First-principles data

Q: What does r2SCAN give for Ca6AuGa5 [Cmmm]?
A: The partial DOS of Ca 3d states at EF per eV and Ca atom is 0.35, the partial DOS of Au 5d states at EF per eV and Au atom is 0.061, the partial DOS of Ga 4s states at EF per eV and Ga atom is 0.044 and the partial DOS of Ga 4p states at EF per eV and Ga atom is 0.59.

Task: estimate the r2SCAN result for HfTa5Mn4 [P4/mmm].
Answer: partial DOS of Hf 5d states at EF per eV and Hf atom 0.69, partial DOS of Ta 5d states at EF per eV and Ta atom 0.44 and partial DOS of Mn 3d states at EF per eV and Mn atom 0.28

Q: What does r2SCAN give for TiCuZn [P-62m]?
A: The partial DOS of Ti 3d states at EF per eV and Ti atom is 0.97, the partial DOS of Cu 3d states at EF per eV and Cu atom is 0.094 and the partial DOS of Zn 3d states at EF per eV and Zn atom is 0.011.

Task: estimate the r2SCAN result for Li2MnVSe4 [P2/m].
Answer: partial DOS of Mn 3d states at EF per eV and Mn atom 0.38, partial DOS of V 3d states at EF per eV and V atom 0.82 and partial DOS of Se 4p states at EF per eV and Se atom 0.34

Q: What does r2SCAN give for BaMgCu [P-62m]?
A: The partial DOS of Ba 5d states at EF per eV and Ba atom is 1.24 and the partial DOS of Cu 3d states at EF per eV and Cu atom is 0.058.

Q: What does r2SCAN give for LaZrFe2Ge2C [Cm]?
A: The partial DOS of La 5d states at EF per eV and La atom is 0.46, the partial DOS of La 4f states at EF per eV and La atom is 0.051, the partial DOS of Zr 4d states at EF per eV and Zr atom is 0.66, the partial DOS of Fe 3d states at EF per eV and Fe atom is 0.51, the partial DOS of Ge 4s states at EF per eV and Ge atom is 0.011 and the partial DOS of Ge 4p states at EF per eV and Ge atom is 0.14.

Task: estimate the r2SCAN result for NiRh2Sn6 [P2_1/c].
Answer: partial DOS of Ni 3d states at EF per eV and Ni atom 0.34, partial DOS of Rh 4d states at EF per eV and Rh atom 0.38, partial DOS of Sn 5s states at EF per eV and Sn atom 0.064 and partial DOS of Sn 5p states at EF per eV and Sn atom 0.27

Q: What does r2SCAN+rVV10 give for RbPu3I8 [R-3m]?
A: The partial DOS of Pu 6d states at EF per eV and Pu atom is 0.094, the partial DOS of Pu 5f states at EF per eV and Pu atom is 4.33 and the partial DOS of I 5p states at EF per eV and I atom is 0.051.

Q: What does r2SCAN+rVV10 give for AuSb2 [Pnnm]?
A: The partial DOS of Au 5d states at EF per eV and Au atom is 0.17, the partial DOS of Sb 5s states at EF per eV and Sb atom is 0.076 and the partial DOS of Sb 5p states at EF per eV and Sb atom is 0.46.

Task: estimate the r2SCAN result for MnFeAs [P-62m].
Answer: partial DOS of Mn 3d states at EF per eV and Mn atom 0.25, partial DOS of Fe 3d states at EF per eV and Fe atom 0.67, partial DOS of As 4s states at EF per eV and As atom 0.022 and partial DOS of As 4p states at EF per eV and As atom 0.17

Task: estimate the r2SCAN result for SmCuAl [P-62m].
Answer: partial DOS of Sm 5d states at EF per eV and Sm atom 0.98, partial DOS of Cu 3d states at EF per eV and Cu atom 0.099 and partial DOS of Al 3p states at EF per eV and Al atom 0.52

Q: What does r2SCAN give for La2Sc2Ga2O [I4/mmm]?
A: The partial DOS of La 5d states at EF per eV and La atom is 0.63, the partial DOS of La 4f states at EF per eV and La atom is 0.057, the partial DOS of Sc 3d states at EF per eV and Sc atom is 0.14, the partial DOS of Ga 4s states at EF per eV and Ga atom is 0.012, the partial DOS of Ga 4p states at EF per eV and Ga atom is 0.24 and the partial DOS of O 2p states at EF per eV and O atom is 0.017.